First-principles data

- LuAlO3 [P21/m]: r2SCAN meta-GGA E_f -3.57 eV atom⁻¹
- Cs4Cd6S9 [P1]: r2SCANh E_f -1.01 eV atom⁻¹
- Ti3GeSiN6 [P21/m], spin polarisation off: r2SCAN meta-GGA E_f -1.33 eV atom⁻¹
- Rb2Ge2Se5 [I-42m]: r2SCAN+rVV10 E_f -0.77 eV atom⁻¹
- Bi4Si3S12 [I-43d]: r2SCAN+rVV10 E_f -0.46 eV atom⁻¹
- ordered AlSe0.25S0.75 [P63/mmc]: r2SCAN+rVV10 E_f -0.96 eV atom⁻¹
- Na2Al2SnAs4 [P-421m]: r2SCAN+rVV10 E_f -0.45 eV atom⁻¹
- LiMnPO4 [I212121]: r2SCAN+U E_f -2.49 eV atom⁻¹
- Ti3H [R-3m]: r2SCAN meta-GGA E_f -0.16 eV atom⁻¹
- Ni8Zn3Ga3Sn10 [R3m]: OFR2 E_f -0.22 eV atom⁻¹
- La2Th [P6/mmm]: r2SCAN+rVV10 E_f 0.05 eV atom⁻¹
- BaTa18Mo16As4 [P4/mmm]: r2SCAN+rVV10 E_f -0.31 eV atom⁻¹
- Cs2PdTe2 [Immm]: r2SCAN+rVV10 E_f -0.98 eV atom⁻¹
- Mg3Se2S [Cc]: r2SCAN+rVV10 E_f -1.51 eV atom⁻¹
- NaLa7Ru3Rh4Si5 [Imm2]: r2SCAN meta-GGA E_f -0.81 eV atom⁻¹
- 4H-gallium nitride [P63mc]: HSE06 hybrid DFT E_f -0.56 eV atom⁻¹